| compound | symmetry | method | work function [eV] |
|---|---|---|---|
| WTa(010) surface | Cmmm | r2SCAN | 4.84 |
| LaAsO(101) surface | P2_1/m | r2SCAN | 2.51 |